First-principles data

DFT (r2SCAN) run on amorphous InGaZnO4 of low density (5.53 g/cm³), In atom (bonded to 5 O and 1 H; to 6 O without the defect; 1.89 Å from the defect) at interstitial H (charge -1; as H on metal; nearest metals Zn at 1.7 Å, In at 1.9 Å, Zn at 2.9 Å, In at 2.9 Å and In at 3.4 Å) (remark: not checked against measurements; a learned potential made the glass; usually not the lowest form at this charge; without the cell's charged background, about 0.2 eV higher per unit of positive charge; with the core hole its sign may differ) finished: initial-state In 1s core-level shift (CLS) from the mean In binding energy in the defect-free film = 0.17 eV, initial-state In 1s core-level shift (CLS) from the same atom's binding energy in the pristine structure = 0.04 eV